DFT results

compound; symmetry; theory; remark; d ln M/d ln V; bulk modulus [GPa]
monoclinic CaEu₂SbO₆; P2₁/c; DFT (r2SCAN); -; 0.02; 138
tetragonal Mg₄Zr₅; I4/mmm; DFT (r2SCAN); -; 2.14; 65.8
tetragonal CrV₃O₁₀; P4̄m2; r²SCAN+U+rVV10; -; -0.12; 52.0
PdPtF5; C2/c; DFT (r2SCAN); -; -0.05; 49.7
monoclinic MnSc₂CrO₆; P2₁/c; r²SCAN+U; -; 0.24; 167
monoclinic NaFeP₂O₆F₂; P2₁/c; r²SCAN+U; -; 0.00; 48.7
monoclinic La₆Si₂N; P2₁/c; DFT (r2SCAN); -; 2.28; 42.0
tetragonal LaScIn; P4/nmm; DFT (r2SCAN); -; 0.40; 50.3
monoclinic MnSc₃O₇; P2₁; r²SCAN+U; -; 0.41; 183
orthorhombic strontium cobaltite (SrCoO₃); Pna2₁; r²SCAN+U; -; 0.65; 89.1
tetragonal Y₂Zn; I4/mmm; DFT (r2SCAN); -; -0.37; 52.9
quaternary Heusler MnCoNiAl; -; DFT (r2SCAN); -; 0.33; 181
tetragonal Sc₃Al₂; P4₂/mnm; DFT (r2SCAN); -; 0.38; 76.5
monoclinic Ag₄OF₂; C2/m; DFT (r2SCAN); -; -0.47; 79.4
La2FeAl4Ge2; I4/mmm; DFT (r2SCAN); -; 0.83; 77.0
tetragonal FeCo₈; I4/mmm; DFT (r2SCAN); -; 0.56; 197
tetragonal Sc₂TiNbGe₂; P4̄m2; DFT (r2SCAN); -; -1.60; 112
MoMnCo; Imma; DFT (r2SCAN); -; 1.57; 218
tetragonal Nb₃Cr₂Ru; P4/mmm; DFT (r2SCAN); -; 6.17; 212
EuP6N12H4; Fmm2; DFT (r2SCAN); -; 0.01; 101
hexagonal Hf₃Zr₃MnSb₂; P6̄2m; DFT (r2SCAN); -; 1.55; 112
tetragonal Er₂Mg; I4/mmm; DFT (r2SCAN); 4f moments left out; 0.25; 43.9
tetragonal Ti₃Fe₂Rh; P4/mmm; DFT (r2SCAN); -; 3.69; 156
cubic Laves phase YCo₂; Fd3̄m; DFT (r2SCAN); -; 1.31; 117
La2YSn2; P4/mbm; DFT (r2SCAN); -; -0.04; 58.4
tetragonal Hf₂CoIr; P4/mmm; DFT (r2SCAN); -; 1.16; 183
tetragonal Ba₃Mn₂S₆; I4/mmm; r²SCAN+rVV10; -; 0.29; 54.2
tetragonal ordered Zr₀.₅Ti₀.₅Ga; P4/mmm; DFT (r2SCAN); -; 2.87; 112
Nb2MnPd9; P4/mmm; DFT (r2SCAN); -; 0.22; 192
ScHf2Fe9; R-3m; DFT (r2SCAN); -; 0.85; 150
tetragonal Co₄RuAl₅; P4/mmm; DFT (r2SCAN); -; 5.82; 176
orthorhombic CuZnRuO₄; Imma; DFT (r2SCAN); -; 0.47; 168